* CsK2BiF6 (No. 47): HSE06 E_form -2.64 eV atom⁻¹
* MoNCl (No. 12): vdW-DF-cx E_form -0.56 eV atom⁻¹
* NaMo3Te3 (No. 176): r²SCAN+rVV10 E_form -0.49 eV atom⁻¹
* Zr5Sn3Si (No. 193): r²SCAN E_form -0.77 eV atom⁻¹